First-principles data

When tetragonal Ti2Nb2WRu3 (P4mm) is calculated with r2SCAN meta-GGA, the density of electronic states g(E) within roughly 0.2 eV on either side of the Fermi level is 0.489 states/eV per atom.
When perovskite Ti3AlC is calculated with OFR2, the density of electronic states g(E) within roughly 0.2 eV on either side of the Fermi level is 0.591 states/eV per atom.
When tetragonal V4Mo3Ni (P4/mmm) is calculated with optB86b-vdW+SOC, the density of electronic states g(E) within roughly 0.2 eV on either side of the Fermi level is 1.100 states/eV per atom, the maximum site-projected spin moment is 0.241 Bohr magnetons and the highest atom-resolved orbital moment m_L in absolute value is 0.011 Bohr magnetons.
When tetragonal MnGaGe (P4/nmm) (under biaxial strain of +1.2% in the (001) plane) is calculated with WC, the density of electronic states g(E) within roughly 0.2 eV on either side of the Fermi level is 0.654 states/eV per atom, the spin polarization ratio near the Fermi energy is -58.68 %, the maximum site-projected spin moment is 1.702 Bohr magnetons, the E_MCA (positive: easy axis, negative: easy plane) is 0.090 meV/atom, the E_MCA/V (easy axis positive) is 0.973 MJ/m³ and the m_L (most magnetic element) is 0.033 Bohr magnetons. In the lab, unstrained MnGaGe (Cu2Sb type, P4/nmm) shows an ordered moment of 1.66 μB (for Mn, M(I) site).
When cubic AmP (Fm-3m) is calculated with r2SCAN meta-GGA, the density of electronic states g(E) within roughly 0.2 eV on either side of the Fermi level is 1.431 states/eV per atom, the average v_F is 2.119 10⁵ m/s, the spin polarization ratio near the Fermi energy is 99.27 % and the maximum site-projected spin moment is 5.951 Bohr magnetons.
We ran DFT-LDA on RuNiCu5Al (Pmm2) (at 4 GPa) and found that its density of electronic states g(E) within roughly 0.2 eV on either side of the Fermi level is 0.750 states/eV per atom.
When orthorhombic BaIrIn2 (Cmcm) (under biaxial strain of +0.5% in the (001) plane) is calculated with r2SCAN meta-GGA, the density of electronic states g(E) within roughly 0.2 eV on either side of the Fermi level is 0.481 states/eV per atom.
We ran OFR2 on rhombohedral As4Te3 (R-3m) (under biaxial strain of +1.6% in the (0001) plane) and found that its density of electronic states g(E) within roughly 0.2 eV on either side of the Fermi level is 0.068 states/eV per atom.